{"formula": "Ba3Ho2P4S16", "sg": "Pbcn", "xc": "HSE06+D3", "remark": "4f levels left out", "computed band gap [eV]": 3.4}
{"formula": "monoclinic erbium trichloride", "sg": "C2/m", "xc": "HSEsol", "mean atomic volume [Å³ per atom]": 32}